{"formula": "InGaZnO4 with an amorphous structure", "case": "O atom (bonded to 1 Ga and 3 Zn; 3.32 Å from the defect) at an O vacancy (charge +2; the missing O was bonded to 1 In, 2 Ga and 1 Zn; nearest metals In at 2.3 Å, Zn at 2.3 Å, Ga at 2.4 Å, Ga at 2.7 Å and Ga at 2.9 Å)", "xc": "HSE06 on r²SCAN geometries", "remark": "such values missed their lab check; a learned potential made the glass; includes a lasting rearrangement of the glass", "quadrupole coupling C_Q of ¹⁷O [MHz]": -3.99}